[DFT-HSE06] La2InAlO6 in P21/c, neutral O vacancy: change of the net moment by a vacancy = 0.00 μB
[DFT-r2SCAN] cesium ditungstate in P-1, #2, (001) surface plane: surface energy = 0.15 J/m²